DFT results

| crystal | case | method | remark | ΔE$_{B}$(In 1s, initial state) with respect to the pristine-film In average [eV] | initial-state indium 1s core-electron binding energy minus that of the same atom without the defect [eV] |
|---|---|---|---|---|---|
| amorphous In-Zn oxide (In:Zn = 2:1) | In atom (bonded to 5 O and 1 H; to 5 O without the defect; 2.02 Å from the defect) at interstitial H (charge -1; as H on metal; nearest metals In at 1.9 Å, In at 2.0 Å, Zn at 2.9 Å, In at 3.1 Å and In at 3.1 Å) | r2SCAN meta-GGA | not checked against measurements; a learned potential made the glass; usually not the lowest form at this charge; without the cell's charged background, about 0.2 eV higher per unit of positive charge; with the core hole its sign may differ | -0.21 | -0.06 |
| amorphous In-Ga-Zn oxide (In:Ga:Zn = 5:1:3) | In atom (bonded to 4 O; to 5 O without the defect; 2.56 Å from the defect) at an O vacancy (charge +2; the missing O was bonded to 2 In and 2 Zn; nearest metals In at 2.1 Å, Zn at 2.2 Å, In at 2.6 Å, Zn at 2.8 Å and In at 3.4 Å) | r2SCAN meta-GGA | not checked against measurements; a learned potential made the glass; without the cell's charged background, about 0.2 eV higher per unit of positive charge; with the core hole its sign may differ | 0.51 | 0.55 |
| amorphous In$_{2}$O$_{3}$ | In atom (bonded to 5 O; 2.61 Å from the defect) at interstitial H (charge +1; as a hydroxyl; nearest metals In at 2.6 Å, In at 2.6 Å, In at 2.6 Å, In at 2.7 Å and In at 2.8 Å) | r2SCAN meta-GGA | not checked against measurements; a learned potential made the glass; without the cell's charged background, about 0.2 eV higher per unit of positive charge; with the core hole its sign may differ | 0.25 | 0.17 |
| amorphous In-Ga-Zn oxide (In:Ga:Zn = 3:2:1) | In atom (bonded to 5 O; 3.35 Å from the defect) at interstitial H (charge -1; as H on metal; nearest metals Ga at 1.6 Å, In at 2.3 Å, Zn at 2.7 Å, In at 2.8 Å and In at 3.3 Å) | r2SCAN meta-GGA | not checked against measurements; a learned potential made the glass; usually not the lowest form at this charge; without the cell's charged background, about 0.2 eV higher per unit of positive charge; with the core hole its sign may differ | 0.14 | 0.02 |